{"compound": "B₂Ba₂MgO₆", "space_group": "R-3m", "system": "Be_{B}", "method": "r2SCAN with HSE06 band edges", "remark": "further charges may be stable", "FWHM at 300 K of the luminescence from electron capture by a centre of charge 0 [eV]": 0.72}
{"compound": "InGaZnO4", "space_group": "P2/m", "system": "Li on Zn's site next to a vacancy of Ga, an ordered alloy", "method": "HSE06", "remark": "the host may rearrange around Li_Zn–v_Ga(-1); Li_Zn–v_Ga can rearrange into a lower defect; the host may rearrange around v_Ga(0); v_Ga can rearrange into a lower defect", "pairing energy for Li_{Zn}⁻¹ + V_{Ga}⁰ ⇌ (Li_{Zn}–V_{Ga})⁻¹ (isolated defects minus complex) [eV]": 0.48}
{"compound": "rutile TiO2", "space_group": "P42/mnm", "system": "vacancy of O next to a vacancy of O", "method": "HSE06", "remark": "sensitive to the host's soft mode; v_O–v_O(+4) may not be converged; shallow levels aren't counted", "max. stable charge state [e]": 4}
{"compound": "Co₄Ga₃Ge(110)", "space_group": "P4/mmm", "system": "outermost layer Co₄Ga₃Ge, subsurface Co₄Ga₃Ge", "method": "r2SCAN", "surface relaxation Δz of the outer Co atoms (relative to the slab center, outward positive) [Å]": -0.04, "surface relaxation Δz of the outer Ga atoms (relative to the slab center, outward positive) [Å]": 0.08, "surface relaxation Δz of the outer Ge atoms (relative to the slab center, outward positive) [Å]": 0.16}
{"compound": "BaO₄Ru", "space_group": "P2₁/c", "system": "neutral V_{Ru}, in the ruthenium-rich limit", "method": "r2SCAN", "defect formation enthalpy ΔHf [eV]": 5.49}
{"compound": "rhombohedral LaAlO3", "space_group": "R-3c", "system": "Sr on La's site next to a vacancy of O", "method": "r2SCAN", "relative energy of the most stable configuration found at 4.56 Å separation (q = +1, closest pair set to zero) [eV]": 0.04, "relative energy of the most stable configuration found at 4.64 Å separation (q = +1, closest pair set to zero) [eV]": 0.06, "relative energy of the most stable configuration found at 4.65 Å separation (q = +1, closest pair set to zero) [eV]": 0.05, "relative energy of the most stable configuration found at 4.74 Å separation (q = +1, closest pair set to zero) [eV]": 0.06}
{"compound": "CdSc₂Se₄", "space_group": "Fd-3m", "system": "Seᵢ", "method": "r2SCAN+rVV10 with HSE06 band edges", "number of unpaired electrons in the +1 charge state": 1, "number of unpaired electrons in the 0 charge state": 0.00}
{"compound": "monoclinic HfO₂", "system": "In_{Hf}–S_{O} pair", "method": "HSE06", "remark": "In_Hf–S_O(+7) may not be converged; a level of In_Hf–S_O may be missing; shallow levels aren't counted", "max. stable charge state [e]": 7}